Calculated properties

r2SCAN meta-GGA run on C substituting for Si close to the interface of SiO₂ with the polar 4H-SiC surfaces, 0.8 Å into the 4H-SiC from interface 1, the Si face, (0001), of 4H-SiC against SiO2, at a site bonded to 3 C + 1 O (remark: one site in one model; a metastable level in HSE06; the same calculation in HSE06 missed its lab check) finished: thermodynamic charge-state transition energy (0/-1) measured from the valence band top of 4H-SiC = 2.37 eV
HSE06 (partly with r2SCAN force constants) + T-matrix and Boltzmann transport run on rutile GeO2 (space group P42/mnm), vacancy on O's site, charge +2, no free-carrier scattering, 1e20 defects/cm³ (remark: the same calculation in r2SCAN missed its lab check on dopants that give free carriers; the defect's scattering is probably a little low; a lower structure may have been missed; this charge state may not be the stable one) finished: κ_L (⊥ c, 300 K) = 34.0 W/m-K, κ_ph(300 K) along c = 56.4 W/m-K
transition-state theory on rev-vdW-DF2//r2SCAN+rVV10 run on a-SiO₂ (4.1 OH/nm²), reaction O-H* + Ru(chd)(CO)3 → O-Ru(CO)3(chd·H)* (Ru(chd)(CO)3 = tricarbonyl(1,3-cyclohexadiene)ruthenium) at a full inhibitor layer of bis(dimethylamino)dimethylsilane (bound by SiMe2(NMe2)2 + H* → SiC4H12N* + C2H7N; 2.1 per nm²), less one molecule per cell,, 1.45 nm² surface unit cell, gas-phase pressure of 10 Pa (remark: not checked against measurements; an unconfirmed saddle; one patch of a glass that a learned potential made; the reference layer relaxed to a lower form; the slab has a lower form; with estimated vibrations) finished: log10 of the forward rate constant from the adsorbed state (s⁻¹) at 250 °C = -0.5
HSE06 hybrid DFT run on Ru₂Si (space group Pnma), geometry optimized at the r²SCAN level, axis convention b < a < c finished: mean Fermi velocity v_F = 4.21 ×10⁵ m/s
r2SCAN + T-matrix and Boltzmann transport run on sapphire (Al₂O₃), nitrogen replacing oxygen (NO), N shifted off its lattice site (interstitial-like, adjacent vacancy), net defect charge +5, no phonon scattering by carriers, direction-averaged (remark: this method missed its lab check on dopants that give free carriers; the defect's scattering is probably a little low) finished: k_L (300 K, defect conc. 1e17 cm⁻³) = 39.5 W/m-K, phonon thermal conductivity at 300 K and a defect density of 1 × 10¹⁸ cm⁻³ = 39.2 W/m-K, lattice thermal conductivity at 300 K for a defect concentration of 1 × 10¹⁹ cm⁻³ = 36.7 W/m-K, k_ph (300 K, defect conc. 1e20 cm⁻³) = 25.4 W/m-K, k_L (300 K, defect conc. 1e21 cm⁻³) = 11.9 W/m-K
r2SCAN+rVV10 run on amorphous InGaZnO4 with 6.9 OH per nm², reaction O-Ti(NMe2)3* + H2O → O-Ti(NMe2)2(OH)* + HNMe2 (co-reactant's ligand exchange; following O-H* + Ti(NMe2)4 → O-Ti(NMe2)3* + HNMe2; the grafted Ti is bonded to two O of the surface), 1.16 nm² cell (remark: this method missed its lab check on barriers; a higher saddle may lie on the way; one patch of a glass that a learned potential made) finished: activation energy from the adsorbed state = 0.71 eV, transition-state energy relative to the separated reactants = -0.30 eV, reverse activation energy from an intermediate = 0.60 eV, overall energy barrier including desorption (largest rise from any state to a later one) = 1.06 eV
optB88-vdW//rev-vdW-DF2 run on scission of surface-bound SiFCH₃ into surface-bound CH₃ and SiF on Ru(0001) (remark: not checked against measurements) finished: ΔE_r (each adsorbed species calculated separately) = -0.31 eV
LC-ωPBE-D3(BJ)/SMD//B3LYP-D4 with no outer waters and a literature proton hydration energy run on dissociation of aqueous [Ru(C₆H₅O₇)(H₂O)₃] into H⁺ and [Ru(C₆H₅O₇)(OH)(H₂O)₂]⁻, ligand, in any protonation state: citrate (remark: the same calculation in ωB97M-V/SMD missed its lab check; the method's mean absolute error on like measurements is 4.1 log units) finished: pK_a at 25 °C = 5.9
HSE06 hybrid DFT run on O vacancy with added S near the amorphous SiO₂/amorphous InGaZnO₄ interface (model 2), depth in a-InGaZnO₄ = 0.5 Å, relative to interface 1 (remark: one site in one model; includes a wider rearrangement of the stack; not checked against measurements) finished: E_bind of S (isolated-atom reference, positive = stable against loss of the atom), same charge +1 with and without the atom = 3.43 eV, E_bind of S (isolated-atom reference, positive = stable against loss of the atom), same charge 0 with and without the atom = 5.21 eV
DD-RSH-CAM run on tungstenite (WS₂) (space group P6₃/mmc), cerium replacing tungsten (CeW) (remark: not checked against measurements) finished: lower limit of the stable charge states = -2 e
RPBE//r2SCAN+rVV10 run on H-covered Si(001)-2×1, strained by −3.0% in its plane, reaction Si3H8(g) + H* → SiH3* + Si2H6(g) (exchange with a surface group; the molecule's Si atom gives one of its own H atoms to the leaving group, and takes the surface's) at a surface Si atom, 2.22 nm² cell (remark: not checked against measurements) finished: adsorption energy before reaction (negative if bound) = 0.48 eV, reaction energy with both reactants and products at infinite separation = -0.05 eV, product-complex energy relative to the separated reactants (products adsorbed, not yet desorbed) = 0.21 eV, desorption energy of the volatile product = -0.26 eV
DFT (PBEsol) run on perovskite BaZrO3 with 6 Ca for Ba in 8 formula units, one quasi-random cell, stress-free, space group P42mc (remark: not checked against measurements) finished: min. optical phonon freq. at Γ (40 atoms/cell, no NAC) = 44 cm^-1, highest Γ-point optical phonon frequency (40-atom cell, without LO-TO splitting) = 770 cm^-1
CCSD(T)//ωB97X-D3(BJ) run on gas-phase dissociative ionization e⁻ + SiH2(SiMe3) → SiH(SiMe3) + H⁺ + 2 e⁻ (remark: not checked against measurements) finished: thermodynamic threshold (T = 0 K) = 16.71 eV
LAK run on W vacancy in a stack of monoclinic HfO2(010) between W(110) electrodes with 5.6 more O per nm², interface 1, electrode-side interfacial plane, coordination 1 O + 10 W, 9.4×10^13 cm^-2 (remark: one site in one model; only its sign was checked against measurements) finished: change in n-type Schottky barrier height, ΔSBH_n (positive with rising EWF) = -0.11 eV
r2SCAN-D4/SMD//B3LYP-D4 run on the aqueous cleavage of the Si-N bond of Si(NH2)F2-NHSiH3 (a cluster model of silicon nitride) by HF, 3 further explicit waters, etchant at 1 mol/L, associative path (remark: this method missed its lab check; ωB97M-V's Si-N barriers are far below those from measured etch rates) finished: Δ‡G at 25 °C (greatest increase from the reactants or any preceding local minimum) = 31.0 kJ/mol, per-bond log10 TST rate (rate in s⁻¹) for 1 M etchant at T = 25 °C = 7.4
r2SCAN+rVV10 run on (Ca, Hf)-codoped w-GaN with Ca on 16.7% and Hf on 16.7% of cation sites, (0001) film, ε_xx = ε_yy = -2%, single SQS cell (Ga₃₂Ca₈Hf₈N₄₈) finished: mean Z*_⊥(Ga), perpendicular to c = 2.69 e, mean Born effective charge of gallium parallel to the c axis = 2.80 e, mean Z*_⊥(Ca), perpendicular to c = 2.23 e, mean Born effective charge of calcium parallel to the c axis = 2.27 e, mean Z*_⊥(Hf), perpendicular to c = 3.53 e, mean Born effective charge of hafnium parallel to the c axis = 3.74 e
r2SCAN + a Boltzmann size-effect model run on Ni₂CaGe₂ (space group I4/mmm), Fuchs–Sondheimer p = 0, no grain-boundary scattering, averaged over orientations (remark: not checked against measurements; its bulk resistivity comes from a calculation that missed its lab check) finished: film resistivity ρ at t = 5 nm, T = 295 K = 28.3 μΩ·cm, film resistivity ρ at t = 10 nm, T = 295 K = 23.2 μΩ·cm, film resistivity ρ at t = 20 nm, T = 295 K = 20.7 μΩ·cm, film resistivity ρ at t = 50 nm, T = 295 K = 19.3 μΩ·cm
LAK on r2SCAN geometries run on amorphous In-Ga mixed oxide with a molar In-to-Ga ratio of 1:1, O atom (bonded to 2 In and 1 Ga at 1.86 to 2.22 Å), quenched structure 4, no defects (remark: such values missed their lab check; a learned potential made the glass) finished: NQCC C_Q for ¹⁷O = 2.72 MHz
ωB97M(2)//PBE0-D3(BJ) run on gas-phase reaction AlH2(NiPr2) → AlH2(NHiPr) + propene (remark: not checked against measurements) finished: enthalpy of activation at 298 K (one step) = 294.8 kJ/mol
LAK on r2SCAN geometries run on amorphous InGaZnO_x (In/Ga/Zn molar ratio 5/1/3), O atom (bonded to 3 In; 2.99 Å from the defect) at an O vacancy holding one H (charge -1; as H on metal; the missing O was bonded to 1 Ga and 2 Zn; nearest metals Zn at 2.0 Å, Zn at 2.0 Å, Ga at 2.1 Å, In at 2.6 Å and Ga at 3.3 Å) (remark: such values missed their lab check; a learned potential made the glass; metals trap two of the electrons, and in HSE06 such forms are almost never as stable as charge +1) finished: NQCC C_Q for ¹⁷O = 5.08 MHz
RPBE + dilute-defect thermodynamics run on Al₃Pd₂ (space group P3̄m1), Al excess of 0.2 at.% (remark: the same calculation in r2SCAN missed its lab check on diffusion in compounds; a lower path may exist) finished: c-axis effective activation energy for diffusion mediated by Pd vacancies at 300 °C, E_f + E_m = 2.72 eV, Q_eff ∥ c (300 °C, Al antisite-vacancy pair, formation + migration) = 2.68 eV, Q_eff ∥ c (300 °C, Pd antisite-vacancy pair, formation + migration) = 5.34 eV, effective activation energy for divacancy-mediated diffusion along the c axis at 300 °C (formation + migration) = 3.64 eV, effective activation energy of Pd interstitial diffusion along the c axis at 300 °C (formation + migration) = 4.91 eV
transition-state theory on PBEsol with r2SCAN+rVV10's prefactor run on a single Mo adatom on Cu(110) under 1.5% of biaxial compression (remark: not checked against measurements; the adatom is metastable, as it's lower once it enters or rearranges the surface; functionals disagree on its spin) finished: rate constant k_hop(25 °C) per path, second easiest direction = 3.3e-16 s⁻¹, rate constant k_hop(100 °C) per path, second easiest direction = 1.4e-10 s⁻¹, rate constant k_hop(250 °C) per path, second easiest direction = 0.00039 s⁻¹, rate constant k_hop(400 °C) per path, second easiest direction = 1.4 s⁻¹
r2SCAN meta-GGA run on amorphous InGaZnO_x (In/Ga/Zn molar ratio 4/2/3), O atom (bonded to 2 In, 1 Ga and 1 Zn; 3.47 Å from the defect) at interstitial H (charge -1; as a hydroxyl; nearest metals In at 2.6 Å, In at 2.7 Å, In at 2.8 Å, In at 2.8 Å and Zn at 3.1 Å) (remark: not checked against measurements; a learned potential made the glass; it may ionize in a larger cell; metals trap two of the electrons, and in HSE06 such forms are almost never as stable as charge +1; includes a lasting rearrangement of the glass; without the cell's charged background, about 0.2 eV higher per unit of positive charge; with the core hole its sign may differ) finished: initial-state O 1s core-level shift (CLS) from the mean O binding energy in the defect-free film = 0.49 eV, initial-state O 1s core-level binding energy shift relative to the same atom in the defect-free structure = -0.04 eV
transition-state theory on r2SCAN+rVV10 run on bare Mo(110) surface, reaction MoCp2H2 → MoH(C5H5)2* + H* (MoCp2H2 = bis(cyclopentadienyl)dihydridomolybdenum), 1.12 nm² surface unit cell, gas-phase pressure of 10 Pa (remark: this method missed its lab check on sticking probabilities; a lower path may exist; the adsorbed molecule has a nearly broken bond; the product isn't quite the equation's; the saddle may be that of another motion) finished: log₁₀ of the net reaction rate per surface site (s⁻¹) at 150 °C, side reactions ignored = 4.2, log₁₀ of the net reaction rate per surface site (s⁻¹) at 250 °C, side reactions ignored = 4.2, log₁₀ of the net reaction rate per surface site (s⁻¹) at 350 °C, side reactions ignored = 4.1, log₁₀ of the net reaction rate per surface site (s⁻¹) at 450 °C, side reactions ignored = 4.1
PBEsol with a finer k-mesh on r2SCAN+rVV10 geometries run on short-circuited Ag/PbTiO₃/Ag heterostructure (tetragonal P4mm film, all layers (001)-oriented), 17 cation planes thick, ending in TiO2, fcc Ag strained to fit the film, abrupt single-domain model (remark: the same calculation in HSE06 missed its lab check; the electrode is strained by up to 5.0%; carriers spilled into the film in r2SCAN+rVV10, so barriers and fields reflect a pinned band edge, not the interface) finished: electron barrier Φ_e at the interface with negative bound polarization charge = 0.68 eV, electron barrier Φ_e at the interface with positive bound polarization charge = -0.46 eV, hole Schottky barrier height with polarization pointing away from the interface = 0.91 eV, hole barrier Φ_h at the interface with positive bound polarization charge = 2.06 eV
r2SCAN meta-GGA run on Mn impurity at the Σ9 (114)[11̄0] symmetric tilt grain boundary in face-centered cubic Ir, solute on the most highly compressed Ir site, 1.25 nm² of boundary per solute atom (remark: this method missed its lab check) finished: solute binding energy relative to a substitutional site in bulk Ir, negative if bound = 0.05 eV
HSE06 hybrid DFT run on β-Si₃N₄, oxygen replacing nitrogen (ON), N sublattice position coordinated by 3 Si atoms, mean separation 1.74 Å, total spin magnetization 1 μB (charge state -2), 0 μB (charge state -3), metastable state of the -2 defect (remark: it has rearranged away from the named sites; one charge is never the lowest (negative U); such values missed their lab check) finished: lattice relaxation energy in charge state -2, starting from the relaxed structure of charge state -3 = 0.93 eV, Huang–Rhys S of the final charge state -2 after a vertical transition at the geometry of charge state -3 = 15, effective mode energy in charge state -2, one-dimensional -2/-3 configuration coordinate = 54 meV, lattice relaxation energy in charge state -3, starting from the relaxed structure of charge state -2 = 0.95 eV, Huang–Rhys S of the final charge state -3 after a vertical transition at the geometry of charge state -2 = 14, effective mode energy in charge state -3, one-dimensional -2/-3 configuration coordinate = 58 meV
r2SCAN+rVV10 run on FeCl₂ (101̄4), reaction Fe* + CO(g) → Fe(CO)* at a top Fe atom (originally bonded to 5 Cl), 1.50 nm² supercell (remark: not checked against measurements; another spin state is close in energy) finished: ΔE of ligand uptake = -0.61 eV
HSE06 on r2SCAN+rVV10 geometries run on 4-layer stack of BN in Ab Bc Ab Bc stacking, stacking listed bottom to top, anions in uppercase (remark: not checked against measurements) finished: V_2 − V_1 (mean electrostatic potential at each layer's atoms, layers numbered from the bottom) = 130.0 mV, V_3 − V_2 (mean electrostatic potential at each layer's atoms, layers numbered from the bottom) = -110.4 mV, V_4 − V_3 (mean electrostatic potential at each layer's atoms, layers numbered from the bottom) = 87.7 mV
ωB97M-V//ωB97X-D3(BJ) run on gas-phase bond cleavage in Nb(O)H₃⁻ yielding Nb(O)H₂ + H⁻ (remark: not checked against measurements) finished: 0 K dissociation energy = 3.75 eV
r2SCAN-D4/SMD//B3LYP-D4 run on the aqueous cleavage of the Si-N bond of Si(NH2)2(OH)-N(SiH3)2 (a cluster model of silicon nitride) by OH⁻, 3 further explicit waters, etchant at 1 mol/L, an alternative to the lowest path found, associative path (remark: this method missed its lab check; ωB97M-V's Si-N barriers are far below those from measured etch rates) finished: Δ‡G at 25 °C (greatest increase from the reactants or any preceding local minimum) = 60.3 kJ/mol
r2SCAN+rVV10 run on otherwise clean Si(001)-2×1, reaction PH2* → PH* + H* (decomposition of an adsorbed fragment; the group's H moves to a surface Si atom that is two bonds from its site, and its P atom bonds to a surface Si atom that is two bonds from its site) at the two atoms of one dimer (Si-PH2 and Ge-H), 2.36 nm² cell (remark: a bare dimer is flat rather than buckled in some state; its electronic state is in doubt) finished: E_ZPE(TS) − E_ZPE(initial state) = -0.11 eV